DFT results

| crystal | case | method | result |
|---|---|---|---|
| gaseous PCl2(NEtMe) | - | PBE0-D3(BJ) | r_min(P–Cl), centre to ligand 2.073 angstrom; maximum P-Cl distance between the central atom and its ligands 2.100 angstrom; P-L bond length (L bound through N) 1.653 angstrom; intrinsic atomic orbital (IAO) charge of the central P atom 0.79 e; q_Bader(P), central atom 1.80 e |
| gaseous PCl2(NEt2) | name: dichloro(diethylamino)phosphine | ωB97X-D3(BJ) | shortest P–Cl bond length (central atom to ligand) 2.068 angstrom; largest P–Cl separation between centre and ligand 2.088 angstrom; interatomic distance d(P-N) 1.647 angstrom; chlorine–phosphorus–chlorine angle 97 °; min ∠Cl-P-N 102 °; max. bond angle Cl-P-N 104 ° |